Simulation summary

| formula | space group | system | method | remark | ΔP_min, lowest principal value of the transition-state elastic dipole tensor less the orientational average of the ground-state one (P > 0 for expansion) [eV] | intermediate principal component of the activation elastic dipole, saddle point minus orientation-averaged ground state (positive if it expands the crystal) [eV] | largest principal value of the saddle-point elastic dipole tensor relative to the orientationally averaged ground-state dipole tensor (positive for lattice expansion) [eV] |
|---|---|---|---|---|---|---|---|
| HfO2 | Pca2_1, orthorhombic | Fe diffusing interstitially, path: the lowest for long-range travel along one line, charge 0 | r²SCAN | the supercell may bias an open shell's anisotropy; not checked against measurements | -4.9 | -1.6 | 14.2 |